Computed values

[optB88-vdW on rev-vdW-DF2 geometries] pristine Al(111), ordered monolayer of the carboxylic acid C12H24O3 (R-COOH → RCOO* + ½ H2, R = 11-hydroxyundecyl), 4.15 molecules/nm², 2 per cell (remark: not checked against measurements; noisy by about 0.05 eV): work function of the uncoated surface = 4.21 eV
[r2SCAN + Landauer transport] RuAl bicrystal (CsCl structure type) with Ru atoms replaced by P at its Σ9 (221)[1-10] symmetric tilt boundary, 3.75 at/nm² of solute (remark: this method missed its lab check on pure metals' clean boundaries; the solute changed the boundary's structure; may not be converged): specific resistance added to the clean boundary's = 0.558 fΩ m², specific resistance = 1.41 fΩ m², mean electron reflection probability = 66.0 %, Landauer conductance per area = 0.4685 ×10¹⁵ S/m²
[r2SCAN+rVV10] aminated m-HfO2(001) carrying 3.8 μ2-NH2 and 3.8 μ2-OH per nm², band of the O-H stretch of hydrogen-bonded OH bonded to two Hf (the lower in wavenumber of 2 such; one mode per cell) at the reacting site after the step N-H* + MoO2Cl2 → N-MoO2Cl* + HCl, cell covering 1.1 square nanometres (remark: the product may have lower forms): mean length of the stretching bonds = 1.010 Å, Cartesian force constant between the bond's two atoms (along the bond) = 28.6 eV/Å², hydrogen-bond length from H to O = 1.61 Å
[HSE06 on r2SCAN geometries] amorphous In2O3, O atom (bonded to 3 In; 3.31 Å from the defect) at an O vacancy (charge +2; the missing O was bonded to 3 In; nearest metals In at 2.3 Å, In at 2.4 Å, In at 3.3 Å, In at 3.4 Å and In at 4.0 Å) (remark: such values missed their lab check; a learned potential made the glass; includes a lasting rearrangement of the glass): quadrupole coupling C_Q of ¹⁷O = 4.38 MHz
[PBEsol on HSE06 geometries] alpha-Al2O3 (space group R-3c), Ga-C pair (Ga_Al–C_O), charge +3, spin 1/2, about C1 symmetry, nucleus: O with 1 C at 1.42 Å and 3 Al at 1.95 to 2.08 Å, 1.42 Å from the atom with the most spin: isotropic ¹⁷O hyperfine coupling a = -3.67 MHz, axial ¹⁷O hyperfine coupling b (A∥ = a + 2b) = -13.5 MHz, quadrupole coupling eQVzz/h of ¹⁷O = -7.29 MHz, net spin on the atom (in its Voronoi cell) = 0.075 electrons
[DD-RSH-CAM] triclinic ordered GeSe0.75S0.25 (space group P-1), Sn on the Se site (Sn_Se), alloy with ordered site occupancy, 2i crystallographic site with 3 adjacent germanium atoms, 2.57 Å away on average (remark: a further charge may be stable; a lower state may be missing): lowest stable charge = -2 e
[harmonic transition-state theory on r2SCAN+rVV10//rev-vdW-DF2] the reaction AlH3Cl* → AlH2Cl* + H* on Al-terminated NiAl(100) (remark: the same calculation in rev-vdW-DF2 missed its lab check on barriers): log10 of the forward rate constant in s⁻¹ (200 °C) = 8.7, log10 of the forward rate constant in s⁻¹ (300 °C) = 9.4, log10 of the forward rate constant in s⁻¹ (400 °C) = 9.9, log10 of the backward rate constant in s⁻¹ (300 °C, per site at unit coverages) = 9.1
[r2SCAN+rVV10] free-standing (001) slab of polar orthorhombic (Pca21) Hf0.5Zr0.5O2 with 6 cation layers, polar axis c, Hf and Zr in alternate planes, 1×2 cell, with 2 × (OH⁻ added on the positive face and H⁺ added on the negative face), doped with 1 Ce for Hf per 53 Å² cell, dopants in the middle layers (remark: not checked against measurements): solution energy (taking up fluorite CeO2 and giving off monoclinic HfO2) = 0.518 eV per Ce
[PBEsol ΔSCF on r2SCAN+rVV10 geometries] pristine Pd(111), surface Pd atom (bonded to 9 Pd, and to Cl of the adsorbate; level with the adsorbate-free surface's top heavy atom; one of 6 alike) beside reacted Si2Cl6 (split into Cl3Si (on Pd), 2 × Cl (on Pd) and ClSi (on Pd)), adsorbate coverage of 0.95 per nm² (remark: its lab check passed, but had no case like this; other products may be lower): core-level Pd 3d5/2 binding energy (from the Fermi level, calibrated to one measured line) = 334.98 eV, core-level Pd 3d5/2 binding-energy shift (relative to the substrate's own line) = -0.10 eV
[LDA] non-polar orthorhombic (Pbcn) HfO2 with Al on 12.5% of the cation sites and W on 6.25% of the cation sites, stress-free, one quasi-random Hf26Al4W2O64 cell (remark: not checked against measurements): shortest edge of the pseudocubic cell = 4.818 Å, middle edge of the pseudocubic cell = 5.075 Å, longest edge of the pseudocubic cell = 5.572 Å
[r2SCAN+rVV10//rev-vdW-DF2] reaction NiCp2(g) + 10 HCOOH(g) → Ni(s) + 20 CO(g) + 15 H2(g) (remark: this method missed its lab check, putting depositions too far uphill): electronic reaction energy = 24.81 eV, reaction free energy with each gas at 1 bar (200 °C) = 4.97 eV, reaction free energy with each gas at 1 bar (300 °C) = 1.66 eV, reaction free energy with each gas at 1 bar (400 °C) = -1.67 eV
[r2SCAN+rVV10] T-phase (P42/nmc) Hf0.5Zr0.5O2 (101) film with 6 layers of metal ions and vacuum on both sides, indexed on a 3.6 × 3.6 × 5.2 Å cell, Hf and Zr in alternate planes, bare, doped with 1 Ge for Hf per 45 Å² cell, dopants in the outermost cation layer (remark: not checked against measurements): mean change on doping in the bond vectors of cation layer 1 (counted from the face near the dopants) = 0.33 Å, mean change on doping in the bond vectors of cation layer 2 (counted from the face near the dopants) = 0.18 Å, mean change on doping in the bond vectors of cation layer 3 (counted from the face near the dopants) = 0.05 Å, mean change on doping in the bond vectors of cation layer 4 (counted from the face near the dopants) = 0.02 Å, mean change on doping in the bond vectors of cation layer 5 (counted from the face near the dopants) = 0.01 Å, mean change on doping in the bond vectors of cation layer 6 (counted from the face near the dopants) = 0.01 Å
[DD-PBE0 on HSE06 geometries] ZnO, Na-Cu pair (Na_Zn–Cu_Zn), charge -1, spin 1/2, about Cs symmetry, nucleus: Na with 4 O at 2.18 to 2.22 Å, part of the defect, 3.11 Å from the atom with the most spin (remark: the isotropic part lacks core polarization): isotropic ²³Na hyperfine coupling a = -0.55 MHz, axial ²³Na hyperfine coupling b (A∥ = a + 2b) = 0.52 MHz
[CCSD(T)//ωB97X-D3(BJ)] gas-phase reaction of MoO2I2 with CH3CH(CH3)OH giving MoO2(CH3CH(CH3)O)I and HI (remark: the same calculation in ωB97M-V missed its lab check on transition metals' reaction enthalpies): reaction enthalpy at 298 K = 2.9 kJ/mol
[r²SCAN] Ni3Si (space group Pm-3m), Bi migration by the vacancy mechanism, starting from Bi on Ni's site and a vacancy of Ni, whose lowest pair has Bi moved to Si's site: Bader charge of Bi (at the transition state) = 0.36 e, magnetic moment of Bi (at the transition state) = 0 μB, relaxation volume (at the transition state) = 14.1 Å³, shortest Bi-Ni distance (at the transition state) = 2.40 Å, shortest Bi-Si distance (at the transition state) = 2.74 Å
[r2SCAN+rVV10] Cl2 on an initially clean (110) surface of GaAs, undissociated, 0.74 molecules/nm² (remark: this method missed its lab check; at best metastable, as a reacted form is lower in r2SCAN+rVV10): adsorption energy (negative if bound) = -0.70 eV
[PBEsol ΔSCF on r2SCAN+rVV10 geometries] (101) face of alpha-cristobalite SiO2 with 2.4 O-bound trimethylsilyl groups and 2.4 OH groups per square nanometre, N atom (in a molecule with no bond to the surface; bonded to C and Mo; one of 2 alike) of intact adsorbed Mo(NtBu)2(NMe2)2, adsorbate coverage of 0.61 per nm² (remark: not checked against measurements; one of several forms of this termination): core-level N 1s binding-energy shift (relative to N bonded to C and Mo in gaseous Mo(NtBu)2(NMe2)2) = -0.80 eV
[HSE06-D3(BJ) on r2SCAN+rVV10 geometries] parallel bilayer of CdI2-type ZnBr2 on GaSe midway between AbbA BcA and AbbA CaB stacking, stacking notation starts at the bottom, capitals mark anions, common in-plane lattice imposed on the layers (remark: not checked against measurements): electrostatic potential step (vacuum above minus below) = 62.7 mV
[HSE06] In3AlAs4 (space group P-43m), Bi on Al's site, an ordered alloy (remark: a charge may not be stable): highest stable charge = 2 e
[RPBE on r2SCAN geometries] MoC (space group P-6m2), Ni migration by the vacancy mechanism, on C's site, paired with a vacancy of C (remark: not checked against measurements): solute-vacancy binding energy (positive if they attract) = 0.27 eV
[HISS + one-dimensional multiphonon theory with HSE06 coupling] monoclinic Ga2O3, H-N pair (H_i–N_O), O site type: 3 × Ga at mean 1.91 Å, spin polarization 1 μB at q = +3 and 0 μB at q = +2, metastable minimum used for q = +2 (remark: the pair isn't bound at some charges; the host also self-traps holes; the repulsion is overstated; such values missed their lab check badly, and real capture can be far faster): direct multiphonon capture cross-section at 300 K (hole capture at charge +2) = 1.5e-24 cm²
[r2SCAN with semicore states] amorphous In-Zn mixed oxide with a molar In-to-Zn ratio of 2:1, O atom (bonded to 2 In and 2 Zn at 2.02 to 2.19 Å), quenched sample no. 6, free of defects (remark: such values missed their lab check; a learned potential made the glass): quadrupole coupling C_Q of ¹⁷O = -1.54 MHz
[harmonic transition-state theory on RPBE//rev-vdW-DF2] the reaction CH3CH2OH* → CH3CHOH* + H* on Rh(111) precovered with 1.9 acac per nm², 1.57 nm² cell, acac: acetylacetonate (remark: the reactant is unbound in this method, so this means little): log10 of the forward rate constant in s⁻¹ (200 °C) = 3.2, log10 of the forward rate constant in s⁻¹ (300 °C) = 4.9, log10 of the forward rate constant in s⁻¹ (400 °C) = 6.0
[HSE06] bromellite (BeO), interstitial Fe atom (Fe_i) (remark: a lower state may be missing; not converged with the cell's size; less sure for a partly filled d or f shell; the host's gap may be too narrow; this method missed its lab check): transition level above valence band (-2/-4) = 9.20 eV, transition level below conduction band (-2/-4) = 0.37 eV
[HSE06 on r2SCAN geometries] amorphous In-Zn mixed oxide with a molar In-to-Zn ratio of 1:5, Zn atom (bonded to 4 O; 3.24 Å from the defect) at an O vacancy holding one H (charge +1; as H on metal; the missing O was bonded to 2 In and 2 Zn; nearest metals Zn at 2.0 Å, Zn at 2.0 Å, In at 2.2 Å, In at 2.9 Å and Zn at 3.2 Å) (remark: such values missed their lab check; a learned potential made the glass): quadrupole coupling C_Q of ⁶⁷Zn = 19.0 MHz
[HSE06 on r2SCAN+rVV10 geometries] zb-ZnO:Sn with Sn on 4.17% of cation sites and compensating cation vacancies on 4.17%, σ = 0, single SQS configuration, Zn44Sn2O48 (remark: not checked against measurements): energy relative to the wurtzite phase = 30.0 meV per formula unit
[HSE06] rutile GeO2 (space group P42/mnm), vanadium on the Ge site, energetically preferred configuration in each charge state (remark: the supercell may bias an open shell's anisotropy; not checked against measurements): slope of the formation energy with tensile biaxial strain in the (001) plane (charge -1, Fermi level at the valence band top) = -56 meV/%, slope of the formation energy with tensile strain under uniaxial stress along [100] (charge -1, Fermi level at the valence band top) = -15 meV/%
[r2SCAN with semicore states] amorphous In-Ga mixed oxide with a molar In-to-Ga ratio of 1:5, In atom (bonded to 6 O at 2.11 to 2.35 Å), quenched sample no. 4, free of defects (remark: such values missed their lab check, which had only other elements; a learned potential made the glass): quadrupole coupling C_Q of ¹¹⁵In = 200 MHz
[r2SCAN-D4/SMD//B3LYP-D4] the aqueous cleavage of the Si-O bond of Si(C2H5)(CH3)2-OSiH3 (a cluster model of a silylated oxide or low-k film) by HF2⁻, 3 further explicit waters, etchant at 1 mol/L, associative path (remark: this method missed its lab check; the change with temperature is unreliable): log10 of the Eyring rate per bond in s⁻¹ (80 °C, 1 mol/L of etchant) = -1.8
[rev-vdW-DF2 on r2SCAN+rVV10 geometries] one Cr atom on free-standing monolayer 1T-ZrS2 with one S vacancy in the upper face (remark: the same calculation in r2SCAN+rVV10 missed its lab check): energy relative to the free atom (at the transition state for passing through) = -1.07 eV, energy relative to an adatom on the pristine sheet (at its deepest site) = -0.08 eV, energy relative to an adatom on the pristine sheet (at the transition state for passing through) = 1.94 eV
[r2SCAN on r2SCAN+rVV10 geometries] bare Si0.5Ge0.5(100) in the p(2×2) buckled-dimer reconstruction, F atom (in F5W; bonded to W; F-W 1.86 Å) of reacted WF6 (split into F5W (on Ge and Si) and F (on Si)), adsorbate coverage of 0.82 per nm² (remark: one random arrangement of the alloy; other products may be lower): Bader charge of F (ground state) = -0.57 e
[r2SCAN+rVV10] NH2/NH-terminated β-Si3N4(0001) (6.0 and 6.0 nm⁻², respectively), reaction N-Ta(NMe2)4* + NH3 + NH3 → N-Ta(NH2)(NMe2)3* + HNMe2 + NH3 (co-reactant's ligand exchange; following N-H* + Ta(NMe2)5 → N-Ta(NMe2)4* + HNMe2; the grafted Ta is bonded to one NH of the surface), calculated in a cell of 1.50 square nanometers: highest occupied level of the slab (before the step, relative to vacuum) = -4.37 eV, lowest unoccupied level of the slab (before the step, relative to vacuum) = -0.96 eV, highest occupied level of the slab (after the step, with any gaseous product gone, relative to vacuum) = -4.43 eV, lowest unoccupied level of the slab (after the step, with any gaseous product gone, relative to vacuum) = -1.11 eV